With r²SCAN+D4, we obtain for Ba2CaS3 (space group P-3m1) a volume of 29.3 Å³ per atom.
Calculations on SrHfPd<sub>2</sub> (space group P4/mmm, No. 123) with MACE-MPA-0 (machine-learned potential) yield a volume of 22.0 Å³ per atom.
With DFT-LDA, we obtain for Ca6Se3O2 (space group C2/m) (+1% biaxial strain in the (001) plane) a volume of 21.8 Å³ per atom.
Calculations on W8NbMo (space group P-1) (-1.5% biaxial strain in the (001) plane) with HSE06 hybrid DFT yield a volume of 15.7 Å³ per atom.
With HISS, we obtain for KAg<sub>2</sub> (space group Imma, No. 74) a volume of 28.3 Å³ per atom.
With DFT (PBEsol), we obtain for Ta<sub>2</sub>W<sub>3</sub>Ni (space group R-3m, No. 166) a volume of 15.9 Å³ per atom.
With r2SCAN meta-GGA, we obtain for Rb<sub>2</sub>H<sub>2</sub>S (space group I4/mmm, No. 139) a volume of 23.5 Å³ per atom.
With PET-OMAD-S (machine-learned potential), we obtain for SrGaSn<sub>3</sub> (space group I4mm, No. 107) (remark: doubtful: this method may have relaxed the cell to another structure than the given one) a volume of 27.9 Å³ per atom.